DFT results

compound & case & theory & remark & calculated mean energy of the second-lowest minority-spin impurity band in the gap (above the valence band edge) [eV] & calculated bottom of the second-lowest minority-spin impurity band in the gap (above the valence band edge) [eV] & calculated top of the second-lowest minority-spin impurity band in the gap (above the valence band edge) [eV] & filling of the second-lowest minority-spin impurity band in the gap [%] & share on Tl of the second-lowest minority-spin impurity band in the gap [%] & share on Tl's neighbors of the second-lowest minority-spin impurity band in the gap [%] \\
\hline
4H-SiC (P63mc) with a substitutional Tl concentration of 1.3×10²¹/cm³ (2.78% of C lattice sites) & neutral impurity under periodic boundary conditions, hexagonal-layer site surrounded by 4 Si, site-symmetry group 3m, cell held at the undoped r2SCAN lattice, without spin-orbit coupling & HSE06 on r2SCAN geometries & not checked against measurements; another form is close in energy, and other methods may prefer it & 1.90 & 1.57 & 2.86 & 75 & 33 & 28 \\